{"compound": "K2ClBr", "space_group": "R-3m", "method": "PBEsol", "atomic volume [A^3/atom]": 32.8}